r²SCAN on r²SCAN+rVV10 geometries run on clean W(110) surface, surface W atom (bonded to 10 W, and to O of the adsorbate; 0.1 Å above the adsorbate-free surface's top heavy atom; one of 3 alike) beside reacted Si(nPr)(OMe)3 (split into C5H13O2Si (on W) and CH3O (on W)), adsorption density 0.67 nm⁻² (remark: other products may be lower) finished: W Bader charge (ground state) = 0.29 e, Q_Bader of W (final state, incl. core-hole charge) = -0.30 e, spread of the W 4f7/2 initial-state shifts across like atoms (highest minus lowest) = 0.35 eV